First-principles data

zinc-blende BeS (space group No. 216) by r²SCAN -> lattice thermal conductivity in its best direction at 300 K by the Boltzmann equation in r2SCAN 149.82 W/(m K)
calcite-type AlBO$_{3}$ (space group No. 167), temperature: 300, grain: 20 by r²SCAN -> lattice thermal conductivity in its best direction at 300 K by the Boltzmann equation in r2SCAN 45.23 W/(m K), mean lattice thermal conductivity with one isotope of each element at 300 K by the Boltzmann equation in r2SCAN 44.97 W/(m K), share of the heat-carrying phonons' scattering that is by four-phonon collisions at 300 K by the Boltzmann equation in r2SCAN 3.3 %, free path beyond which half of the heat is carried at 300 K by the Boltzmann equation in r2SCAN 36.5 nm, lattice thermal conductivity along a at 300 K by the Boltzmann equation in r2SCAN 45.23 W/(m K), lattice thermal conductivity along b at 300 K by the Boltzmann equation in r2SCAN 45.23 W/(m K)
AgZn$_{3}$AuO$_{5}$ (space group No. 8), temperature: 300 by r²SCAN -> lattice thermal conductivity in its best direction at 300 K by the Boltzmann equation in r2SCAN 24.25 W/(m K), mean lattice thermal conductivity with one isotope of each element at 300 K by the Boltzmann equation in r2SCAN 14.93 W/(m K), share of the heat-carrying phonons' scattering that is by four-phonon collisions at 300 K by the Boltzmann equation in r2SCAN 15.0 %, free path beyond which half of the heat is carried at 300 K by the Boltzmann equation in r2SCAN 30.5 nm, lattice thermal conductivity along a at 300 K by the Boltzmann equation in r2SCAN 10.79 W/(m K), lattice thermal conductivity along b at 300 K by the Boltzmann equation in r2SCAN 24.25 W/(m K)
K$_{3}$Ba$_{4}$AgZr$_{4}$Nb$_{4}$O$_{24}$ (space group No. 215), temperature: 300 by r²SCAN -> lattice thermal conductivity in its best direction at 300 K by the Boltzmann equation in r2SCAN 3.90 W/(m K), mean lattice thermal conductivity with one isotope of each element at 300 K by the Boltzmann equation in r2SCAN 3.94 W/(m K), share of the heat-carrying phonons' scattering that is by four-phonon collisions at 300 K by the Boltzmann equation in r2SCAN 16.6 %, free path beyond which half of the heat is carried at 300 K by the Boltzmann equation in r2SCAN 3.8 nm, lattice thermal conductivity along a at 300 K by the Boltzmann equation in r2SCAN 3.90 W/(m K), lattice thermal conductivity along b at 300 K by the Boltzmann equation in r2SCAN 3.90 W/(m K)
chalcopyrite CdGeP2 (space group I-42d), temperature: 300 by r²SCAN -> lattice thermal conductivity in its best direction at 300 K by the Boltzmann equation in r2SCAN 14.03 W/(m K), mean lattice thermal conductivity with one isotope of each element at 300 K by the Boltzmann equation in r2SCAN 14.51 W/(m K), share of the heat-carrying phonons' scattering that is by four-phonon collisions at 300 K by the Boltzmann equation in r2SCAN 11.6 %, free path beyond which half of the heat is carried at 300 K by the Boltzmann equation in r2SCAN 337.9 nm, lattice thermal conductivity along a at 300 K by the Boltzmann equation in r2SCAN 14.02 W/(m K), lattice thermal conductivity along b at 300 K by the Boltzmann equation in r2SCAN 14.02 W/(m K); vs observed: thermal conductivity = 0.11 W/(cm K) (polycrystal, 298.2 K, n-type, stoichiometric)
BaHg$_{2}$As$_{2}$ (space group No. 141), temperature: 300 by r²SCAN -> lattice thermal conductivity in its best direction at 300 K by the Boltzmann equation in r2SCAN 2.38 W/(m K), mean lattice thermal conductivity with one isotope of each element at 300 K by the Boltzmann equation in r2SCAN 1.95 W/(m K), share of the heat-carrying phonons' scattering that is by four-phonon collisions at 300 K by the Boltzmann equation in r2SCAN 16.9 %, free path beyond which half of the heat is carried at 300 K by the Boltzmann equation in r2SCAN 21.3 nm, lattice thermal conductivity along a at 300 K by the Boltzmann equation in r2SCAN 2.38 W/(m K), lattice thermal conductivity along b at 300 K by the Boltzmann equation in r2SCAN 2.38 W/(m K)
In$_{3}$AsS$_{3}$ (space group No. 8) by r²SCAN+rVV10 -> lattice thermal conductivity in its best direction at 300 K by the Boltzmann equation in r2SCAN 3.80 W/(m K), share of the lattice thermal conductivity in r2SCAN with dispersion forces at 300 K that is left in grains of 50 nm 61 %
ScSnSbO$_{6}$ (space group No. 102), temperature: 300 by r²SCAN -> lattice thermal conductivity in its best direction at 300 K by the Boltzmann equation in r2SCAN 29.06 W/(m K), mean lattice thermal conductivity with one isotope of each element at 300 K by the Boltzmann equation in r2SCAN 26.31 W/(m K), share of the heat-carrying phonons' scattering that is by four-phonon collisions at 300 K by the Boltzmann equation in r2SCAN 2.6 %, free path beyond which half of the heat is carried at 300 K by the Boltzmann equation in r2SCAN 107.1 nm, lattice thermal conductivity along a at 300 K by the Boltzmann equation in r2SCAN 23.97 W/(m K), lattice thermal conductivity along b at 300 K by the Boltzmann equation in r2SCAN 23.97 W/(m K)
Y3Cu2AuTe6 (space group P31m), temperature: 300 by r²SCAN -> lattice thermal conductivity in its best direction at 300 K by the Boltzmann equation in r2SCAN 1.07 W/(m K), mean lattice thermal conductivity with one isotope of each element at 300 K by the Boltzmann equation in r2SCAN 1.01 W/(m K), share of the heat-carrying phonons' scattering that is by four-phonon collisions at 300 K by the Boltzmann equation in r2SCAN 17.3 %, free path beyond which half of the heat is carried at 300 K by the Boltzmann equation in r2SCAN 60.1 nm, lattice thermal conductivity along a at 300 K by the Boltzmann equation in r2SCAN 1.07 W/(m K), lattice thermal conductivity along b at 300 K by the Boltzmann equation in r2SCAN 1.07 W/(m K)
CsRb$_{2}$InAs$_{2}$ (space group No. 72), temperature: 300 by r²SCAN+rVV10 -> lattice thermal conductivity in its best direction at 300 K by the Boltzmann equation in r2SCAN 0.64 W/(m K), mean lattice thermal conductivity with one isotope of each element at 300 K by the Boltzmann equation in r2SCAN 0.49 W/(m K), share of the heat-carrying phonons' scattering that is by four-phonon collisions at 300 K by the Boltzmann equation in r2SCAN 17.0 %, free path beyond which half of the heat is carried at 300 K by the Boltzmann equation in r2SCAN 4.2 nm, lattice thermal conductivity along a at 300 K by the Boltzmann equation in r2SCAN 0.47 W/(m K), lattice thermal conductivity along b at 300 K by the Boltzmann equation in r2SCAN 0.37 W/(m K)
Cu$_{2}$HgTiSe$_{4}$ (space group No. 111), temperature: 300 by r²SCAN -> lattice thermal conductivity in its best direction at 300 K by the Boltzmann equation in r2SCAN 1.66 W/(m K), mean lattice thermal conductivity with one isotope of each element at 300 K by the Boltzmann equation in r2SCAN 1.55 W/(m K), share of the heat-carrying phonons' scattering that is by four-phonon collisions at 300 K by the Boltzmann equation in r2SCAN 27.4 %, free path beyond which half of the heat is carried at 300 K by the Boltzmann equation in r2SCAN 44.0 nm, lattice thermal conductivity along a at 300 K by the Boltzmann equation in r2SCAN 1.66 W/(m K), lattice thermal conductivity along b at 300 K by the Boltzmann equation in r2SCAN 1.66 W/(m K)
BiRhSe (space group No. 198), temperature: 300 by r²SCAN+rVV10 -> lattice thermal conductivity in its best direction at 300 K by the Boltzmann equation in r2SCAN 12.07 W/(m K), mean lattice thermal conductivity with one isotope of each element at 300 K by the Boltzmann equation in r2SCAN 12.27 W/(m K), share of the heat-carrying phonons' scattering that is by four-phonon collisions at 300 K by the Boltzmann equation in r2SCAN 3.2 %, free path beyond which half of the heat is carried at 300 K by the Boltzmann equation in r2SCAN 123.6 nm, lattice thermal conductivity along a at 300 K by the Boltzmann equation in r2SCAN 12.07 W/(m K), lattice thermal conductivity along b at 300 K by the Boltzmann equation in r2SCAN 12.07 W/(m K)
SrZn2F6 (space group P-31m) by r²SCAN -> lattice thermal conductivity in its best direction at 300 K by the Boltzmann equation in r2SCAN 3.63 W/(m K)
ZrSn$_{2}$O$_{6}$ (space group No. 58), temperature: 300 by r²SCAN -> lattice thermal conductivity in its best direction at 300 K by the Boltzmann equation in r2SCAN 37.51 W/(m K), mean lattice thermal conductivity with one isotope of each element at 300 K by the Boltzmann equation in r2SCAN 27.64 W/(m K), share of the heat-carrying phonons' scattering that is by four-phonon collisions at 300 K by the Boltzmann equation in r2SCAN 4.0 %, free path beyond which half of the heat is carried at 300 K by the Boltzmann equation in r2SCAN 69.6 nm, lattice thermal conductivity along a at 300 K by the Boltzmann equation in r2SCAN 19.44 W/(m K), lattice thermal conductivity along b at 300 K by the Boltzmann equation in r2SCAN 23.48 W/(m K)
KAl$_{2}$GeAs (space group No. 164), temperature: 300 by r²SCAN+rVV10 -> lattice thermal conductivity in its best direction at 300 K by the Boltzmann equation in r2SCAN 7.82 W/(m K), mean lattice thermal conductivity with one isotope of each element at 300 K by the Boltzmann equation in r2SCAN 6.11 W/(m K), share of the heat-carrying phonons' scattering that is by four-phonon collisions at 300 K by the Boltzmann equation in r2SCAN 10.0 %, free path beyond which half of the heat is carried at 300 K by the Boltzmann equation in r2SCAN 26.4 nm, lattice thermal conductivity along a at 300 K by the Boltzmann equation in r2SCAN 7.82 W/(m K), lattice thermal conductivity along b at 300 K by the Boltzmann equation in r2SCAN 7.82 W/(m K)
MgCd$_{5}$As$_{4}$ (space group No. 88), temperature: 300 by r²SCAN+rVV10 -> lattice thermal conductivity in its best direction at 300 K by the Boltzmann equation in r2SCAN 0.52 W/(m K), mean lattice thermal conductivity with one isotope of each element at 300 K by the Boltzmann equation in r2SCAN 0.49 W/(m K), share of the heat-carrying phonons' scattering that is by four-phonon collisions at 300 K by the Boltzmann equation in r2SCAN 21.8 %, free path beyond which half of the heat is carried at 300 K by the Boltzmann equation in r2SCAN 35.0 nm, lattice thermal conductivity along a at 300 K by the Boltzmann equation in r2SCAN 0.52 W/(m K), lattice thermal conductivity along b at 300 K by the Boltzmann equation in r2SCAN 0.52 W/(m K)
BeAl$_{3}$As$_{3}$Te (space group No. 160), temperature: 300 by r²SCAN -> lattice thermal conductivity in its best direction at 300 K by the Boltzmann equation in r2SCAN 57.64 W/(m K), mean lattice thermal conductivity with one isotope of each element at 300 K by the Boltzmann equation in r2SCAN 55.88 W/(m K), share of the heat-carrying phonons' scattering that is by four-phonon collisions at 300 K by the Boltzmann equation in r2SCAN 11.8 %, free path beyond which half of the heat is carried at 300 K by the Boltzmann equation in r2SCAN 199.7 nm, lattice thermal conductivity along a at 300 K by the Boltzmann equation in r2SCAN 57.64 W/(m K), lattice thermal conductivity along b at 300 K by the Boltzmann equation in r2SCAN 57.64 W/(m K)
MgZr(BO3)2 (space group R-3), temperature: 300 by r²SCAN -> lattice thermal conductivity in its best direction at 300 K by the Boltzmann equation in r2SCAN 9.74 W/(m K), mean lattice thermal conductivity with one isotope of each element at 300 K by the Boltzmann equation in r2SCAN 9.34 W/(m K), share of the heat-carrying phonons' scattering that is by four-phonon collisions at 300 K by the Boltzmann equation in r2SCAN 3.8 %, free path beyond which half of the heat is carried at 300 K by the Boltzmann equation in r2SCAN 29.9 nm, lattice thermal conductivity along a at 300 K by the Boltzmann equation in r2SCAN 9.74 W/(m K), lattice thermal conductivity along b at 300 K by the Boltzmann equation in r2SCAN 9.74 W/(m K)
GeAs (space group Pbam), temperature: 300 by r²SCAN -> lattice thermal conductivity in its best direction at 300 K by the Boltzmann equation in r2SCAN 33.45 W/(m K), mean lattice thermal conductivity with one isotope of each element at 300 K by the Boltzmann equation in r2SCAN 16.25 W/(m K), share of the heat-carrying phonons' scattering that is by four-phonon collisions at 300 K by the Boltzmann equation in r2SCAN 7.6 %, free path beyond which half of the heat is carried at 300 K by the Boltzmann equation in r2SCAN 165.3 nm, lattice thermal conductivity along a at 300 K by the Boltzmann equation in r2SCAN 4.21 W/(m K), lattice thermal conductivity along b at 300 K by the Boltzmann equation in r2SCAN 8.73 W/(m K)
Rb6Cr7Te10 (space group Amm2), temperature: 300 by r²SCAN (remark: without scattering by spins) -> lattice thermal conductivity in its best direction at 300 K by the Boltzmann equation in r2SCAN 0.34 W/(m K), mean lattice thermal conductivity with one isotope of each element at 300 K by the Boltzmann equation in r2SCAN 0.29 W/(m K), lattice thermal conductivity along a at 300 K by the Boltzmann equation in r2SCAN 0.32 W/(m K), lattice thermal conductivity along b at 300 K by the Boltzmann equation in r2SCAN 0.19 W/(m K), lattice thermal conductivity along c at 300 K by the Boltzmann equation in r2SCAN 0.34 W/(m K)
alpha-SnWO$_{4}$ by r²SCAN -> lattice thermal conductivity in its best direction at 300 K by the Boltzmann equation in r2SCAN 1.80 W/(m K)
HfSnSe3 (space group Pnma), temperature: 300 by r²SCAN+rVV10 -> lattice thermal conductivity in its best direction at 300 K by the Boltzmann equation in r2SCAN 3.88 W/(m K), mean lattice thermal conductivity with one isotope of each element at 300 K by the Boltzmann equation in r2SCAN 1.78 W/(m K), share of the heat-carrying phonons' scattering that is by four-phonon collisions at 300 K by the Boltzmann equation in r2SCAN 13.0 %, free path beyond which half of the heat is carried at 300 K by the Boltzmann equation in r2SCAN 27.6 nm, lattice thermal conductivity along a at 300 K by the Boltzmann equation in r2SCAN 0.81 W/(m K), lattice thermal conductivity along b at 300 K by the Boltzmann equation in r2SCAN 3.88 W/(m K)
HgGaAlSiAs4 (space group I-4), temperature: 300, grain: 50 by r²SCAN+rVV10 -> lattice thermal conductivity in its best direction at 300 K by the Boltzmann equation in r2SCAN 7.16 W/(m K), mean lattice thermal conductivity with one isotope of each element at 300 K by the Boltzmann equation in r2SCAN 7.00 W/(m K), share of the heat-carrying phonons' scattering that is by four-phonon collisions at 300 K by the Boltzmann equation in r2SCAN 20.2 %, free path beyond which half of the heat is carried at 300 K by the Boltzmann equation in r2SCAN 129.8 nm, lattice thermal conductivity along a at 300 K by the Boltzmann equation in r2SCAN 7.16 W/(m K), lattice thermal conductivity along b at 300 K by the Boltzmann equation in r2SCAN 7.16 W/(m K)
CuAu-ordered GaAlN$_{2}$, temperature: 300 by r²SCAN -> lattice thermal conductivity in its best direction at 300 K by the Boltzmann equation in r2SCAN 157.32 W/(m K), mean lattice thermal conductivity with one isotope of each element at 300 K by the Boltzmann equation in r2SCAN 152.69 W/(m K), share of the heat-carrying phonons' scattering that is by four-phonon collisions at 300 K by the Boltzmann equation in r2SCAN 2.1 %, free path beyond which half of the heat is carried at 300 K by the Boltzmann equation in r2SCAN 328.7 nm, lattice thermal conductivity along a at 300 K by the Boltzmann equation in r2SCAN 157.32 W/(m K), lattice thermal conductivity along b at 300 K by the Boltzmann equation in r2SCAN 157.32 W/(m K)